DFT-PBEsol run on Ti2HfCN2 (I4mm), +1.2% biaxial strain in the (001) plane finished: length of lattice vector a = 3.105 Å, unit-cell edge length c = 13.07 Å, theoretical density = 8.277 g cm⁻³, mean NN distance = 2.105 Å, shortest Hf–neighbor distance in the first coordination shell = 2.196 Å, maximum distance from Hf to its first-shell neighbors = 2.224 Å
DFT-PBEsol run on monoclinic In2Al2N3As (Cm, monoclinic), [010] axis strained uniaxially by +1.2% finished: volume = 15 Å^3/atom
DFT-r2SCAN run on MoO3-II (remark: doubtful: it includes the strain energy of another functional's geometry) finished: ΔE relative to Cmcm = -20.17 meV/atom
DFT-PBE run on tetragonal LaYGa2O6 (P4/mmm, tetragonal) finished: length of lattice vector a = 5.486 Å, unit-cell edge length c = 3.871 Å, theoretical density = 6.603 g cm⁻³, mean NN distance = 2.096 Å, shortest Ga–neighbor distance in the first coordination shell = 1.935 Å, maximum distance from Ga to its first-shell neighbors = 1.940 Å
PET-OMat-S (machine-learned potential) run on CdZnSe2 (P3m1), -3% uniaxial strain along [1-100] finished: volume = 26 Å^3/atom
CHGNet 0.3.0 (machine-learned potential) run on tetragonal IrCoAl2 (P4/mmm, tetragonal), [001] axis strained uniaxially by +1.2% finished: volume = 13 Å^3/atom
MACE-MPA-0+D3(BJ) (machine-learned potential) run on trigonal ordered HfS1.75Se0.25 (P3m1, trigonal) finished: G_Hill = 25.71 GPa, VRH-averaged elastic modulus E = 64.35 GPa, elastic tensor component C11 = 149.9 GPa, elastic tensor component C12 = 30.54 GPa, elastic tensor component C13 = 11.32 GPa, elastic tensor component C33 = 47.05 GPa
DFT-PBEsol run on rhombohedral Al4NPSb2 (R3m, rhombohedral), P = 1 GPa finished: volume = 21 Å^3/atom
DFT-PBE run on tetragonal RhCuAl2 (P4/mmm, tetragonal), -1% isotropic strain within the (001) plane finished: electronic DOS in a window of about ±0.2 eV centered on the Fermi energy = 0.296 states/eV per atom, mean Fermi velocity ⟨vF⟩ = 7.254 10⁵ m/s, strain-induced change in total energy = 1.316 meV/atom, mean biaxial stress (tension positive) = -1.675 GPa
HSE06@PBE run on orthorhombic AlPS4 (I222, orthorhombic) finished: calculated min. direct gap = 3.727 eV
DFT-PBEsol run on rhombohedral InBP2 (R3m, rhombohedral) finished: electronic DOS in a window of about ±0.2 eV centered on the Fermi energy = 0.097 states/eV per atom, G_Hill = 43.02 GPa, VRH-averaged elastic modulus E = 110.7 GPa, elastic tensor component C11 = 120.3 GPa, elastic tensor component C12 = 48.51 GPa, elastic tensor component C13 = 60.03 GPa
rev-vdW-DF2 run on monoclinic TaWS2Te2 (Cm, monoclinic), ε = +3% along [010], all other strain components zero finished: electronic DOS in a window of about ±0.2 eV centered on the Fermi energy = 0.669 states/eV per atom, strain-induced change in total energy = 9.030 meV/atom, σ (uniaxial, tension positive) = 4.439 GPa
PET-OMAD-S (machine-learned potential) run on rhombohedral In3GaSbP3 (R3m, rhombohedral), -1% isotropic strain within the (0001) plane finished: volume = 26 Å^3/atom
HSE06@PBE run on orthorhombic GeHf3O8 (Cmmm, orthorhombic) finished: calculated E_gap = 4.1 eV
DFT-PBE run on zinc-blende GaBi finished: length of lattice vector a = 6.451 Å, theoretical density = 6.895 g cm⁻³, mean NN distance = 2.793 Å
PET-OMAD-S (machine-learned potential) run on monoclinic Al2TaBiO8 (P2, monoclinic) finished: bulk modulus K = 185 GPa